lithium tetraselenophosphate (Li3PSe4) [I-42m, tetragonal] by r²SCAN (remark: doubtful) → CBM effective mass 1.09 m_0